Computed values

single Pt adatom on a pseudomorphic Cu monolayer on Pt(111); transition-state theory on r²SCAN+rVV10 (remark: not checked against measurements; the program warned about an electronic state; the added element's arrangement is assumed; the prefactor is assumed, and may be tenfold off); rate per path of exchange with a surface atom (25 °C) 2.6e+08 s⁻¹; rate per path of exchange with a surface atom (100 °C) 2.5e+09 s⁻¹; rate per path of exchange with a surface atom (250 °C) 3.5e+10 s⁻¹; rate per path of exchange with a surface atom (400 °C) 1.6e+11 s⁻¹
a single Au adatom on Ag(110); transition-state theory on r²SCAN+rVV10 (remark: this method missed its lab check on barriers; the prefactor is assumed, and may be tenfold off); rate per path of exchange with a surface atom (25 °C) 3.1e+07 s⁻¹; rate per path of exchange with a surface atom (100 °C) 2.7e+08 s⁻¹; rate per path of exchange with a surface atom (250 °C) 3.2e+09 s⁻¹; rate per path of exchange with a surface atom (400 °C) 1.2e+10 s⁻¹